Simulation summary

GGA-PBEsol run on Al2 As1 P1 (space group R3m), +1.2% biaxial strain in the (0001) plane finished: min. optical phonon freq. at Γ (imag. as negative) = 86.36 cm⁻¹, relative permittivity εr (electronic contribution, averaged over directions) = 8.968
SevenNet-l3i5 (machine-learned potential) run on C2 V1 Zr1 (space group P4/nmm) finished: min. optical phonon freq. at Γ (imag. as negative) = -215.0 cm⁻¹